Simulation summary

HSE06+D3 predicts that C11H12FAtN4O3 (space group P1) has an electron effective mass m* of 1.81 mₑ.
PBEsol predicts that Sc2CoPb (space group P4/mmm) has an average Fermi velocity of 4.215 10⁵ m/s, a spin polarisation in the vicinity of the Fermi level of -2.33 %, a MCA energy (positive for easy-axis anisotropy) of 0.000 meV atom⁻¹, a MCA energy density (+ easy axis, − easy plane) of -0.001 MJ/m³ and an orbital magnetic moment of the most magnetic element of 0.035 Bohr magnetons.
PBEsol gives Nb2FeCo2 (space group Immm) a density of 8.935 g/cc, an average nearest-neighbour interatomic distance of 2.364 angstrom, an a-axis lattice constant of 3.810 angstrom, a b lattice parameter of 4.751 angstrom, a unit-cell parameter c of 7.382 angstrom and an average Nb-site bond length (15 nearest neighbors) of 2.844 angstrom.
PET-OMat-S (machine-learned potential) gives Mn2Cu3Al (space group P4mm) a formation energy from the elements of 0.0 eV atom⁻¹.
SevenNet-l3i5 (machine-learned potential) gives Zr3VSi4C8 (space group P1) a Hill shear modulus of 66.54 GPa, a Young's modulus (Voigt–Reuss–Hill average) of 179.0 GPa, an isotropic Poisson ratio (VRH) of 0.345, a polycrystalline P-wave velocity of 7.984 km/s, a S-wave velocity of the polycrystalline material of 3.885 km/s and a θD from elastic constants of 559.2 K.
optB88-vdW gives NbSe2 (space group P63/mmc) an electronic DOS in a window of about ±0.4 eV centered on the Fermi energy of 0.648 states/eV per atom.
r2SCAN-L predicts that Zr4In2AlGa (space group Cmmm) (+2% equibiaxial strain in (001)) has an electronic DOS in a window of about ±0.4 eV centered on the Fermi energy of 0.670 states/eV per atom.
r2SCAN gives Ti3Pt2NiSi3 (space group Imm2) a volume of 16 Å3/atom.
HSE03 predicts that Ni5GaP (space group P4/mmm) (+1% equibiaxial strain in (100)) has a volume of 11 Å3/atom.
MACE-MPA-0 (machine-learned potential) predicts that Sc3AlSe3S3 (space group R3) has a volume of 22 Å3/atom.
DD-PBE0 predicts that Na2AlH5 (space group P4/mmm) (+3.6% biaxial strain in (110), no Poisson relaxation) has a strong-absorption onset (α = 10 μm⁻¹) of 7.007 eV, a power reflection coefficient at 589 nm of 5.423 %, a refractive index at a wavelength of 589 nm of 1.607, an extinction coefficient k at 589 nm of 0.000, a refractive index at a wavelength of 193 nm of 2.022 and an extinction coefficient k at 193 nm of 0.026.
PBEsol predicts that InFeB2O6 (space group R-3) (120° spin-spiral state) has an average nearest-neighbour interatomic distance of 1.526 angstrom.
LDA gives LaAlO (space group P4/nmm) (-1% equibiaxial strain in (001)) a computed bandgap of 0.0 eV.
EV93 predicts that Ca5MnSe6 (space group C2/m) has a net spin moment of 0.4 μB per atom.
SevenNet-0 (machine-learned potential) predicts that Cu2Nb2SeS5 (space group Cm) has a B0 of 76 GPa.
PBEsol gives NbC (space group F-43m) a B0 of 219 GPa. Measurements on NbC (Fm-3m) find a bulk modulus of 320 GPa (298 K, isothermal).
PBEsol gives Au6Mn5 (space group Immm) (at 4 GPa) a volume of 16 Å3/atom.
PBEsol+DMFT predicts that TaNbVWTe8 (space group Cm) (+4.5% biaxial strain in the (100) plane) has a largest local d moment surviving at long times in the paramagnet of 1.350 Bohr magnetons, a largest equal-time local magnetic moment of any d shell of 2.247 Bohr magnetons and a m*/m_band of 1.768.
PBEsol gives Sb2AsTe (space group C2/m) (under +1.5% shear between [010] and [100]) an electronic DOS in a window of about ±0.4 eV centered on the Fermi energy of 0.556 states/eV per atom, a ΔE vs. the undeformed cell of 0.535 meV atom⁻¹ and a shear stress σs of 0.360 GPa.
PBEsol gives Ta2Au3 (space group I4/mmm) (+1% [100] uniaxial strain) an electronic DOS in a window of about ±0.2 eV centered on the Fermi energy of 0.594 states/eV per atom, a ΔE vs. the undeformed cell of 1.067 meV atom⁻¹ and a uniaxial tensile stress (negative in compression) of 2.086 GPa.
PBEsol gives LaLuAl2O6 (space group P-3m1) a strong-absorption onset (α = 10 μm⁻¹) of 4.609 eV, a power reflection coefficient at 589 nm of 12.53 %, a refractive index at a wavelength of 589 nm of 2.096, an extinction coefficient k at 589 nm of 0.000, a refractive index at a wavelength of 193 nm of 2.561 and an extinction coefficient k at 193 nm of 0.908.
HSE06 gives CaZrNb2O8 (space group I-4m2) (+4.5% shear strain between [110] and [001]) an average nearest-neighbour interatomic distance of 1.894 angstrom, a shortest Zr–X distance (X in the first shell) of 2.157 angstrom and a maximum first-shell Zr–neighbour separation r_max of 2.506 angstrom.
PBEsol predicts that Ta2OsIr2NiZn2 (space group C2) has a computed bandgap of 0.0 eV.
r2SCAN+rVV10 predicts that Mo4SSe3Te4 (space group Cm) has an a-axis lattice constant of 28.06 angstrom, a b lattice parameter of 3.408 angstrom, a unit-cell parameter c of 5.896 angstrom, a density of 7.004 g/cc, an average nearest-neighbour interatomic distance of 2.565 angstrom and a ∠(a, c) of the conventional cell of 102.1 degrees.
SCAN gives HfTi2VO8 (space group C222) a maximum atom-resolved spin moment of 0.931 Bohr magnetons.
r2SCAN+SOC predicts that Pt6GaGe (space group I-42m) (-0.8% equibiaxial strain in (001)) has an electronic DOS in a window of about ±0.2 eV centered on the Fermi energy of 0.559 states/eV per atom.
HSE06+D3 gives FeNb2S6 (space group Cm) a computed bandgap of 1.8 eV.
r2SCAN gives La2P4O8BrCl (space group I4/mmm) a formation energy from the elements of -1.6 eV atom⁻¹.
TASK gives Mn2IrCo2PdGa2 (space group P-4m2) (at 2 gigapascals) an electronic DOS in a window of about ±0.2 eV centered on the Fermi energy of 0.406 states/eV per atom, a spin polarisation in the vicinity of the Fermi level of -20.74 % and a maximum atom-resolved spin moment of 3.795 Bohr magnetons.
HSE06 predicts that Rh2CoBi (space group I4/mmm) (120° spin-spiral state) has a net spin moment of 0.0 μB per atom.
PBEsol gives m-lanthanum orthoniobate (under +0.75% shear between [100] and [010]) (remark: doubtful) an electron effective mass m* of 1.22 mₑ.
r2SCAN gives Cs2AuBi (space group Cmcm) a density of 6.239 g/cc, an average nearest-neighbour interatomic distance of 3.208 angstrom, an a-axis lattice constant of 11.93 angstrom, a b lattice parameter of 8.014 angstrom, a unit-cell parameter c of 7.479 angstrom and an average Bi-site bond length (2 nearest neighbors) of 2.750 angstrom.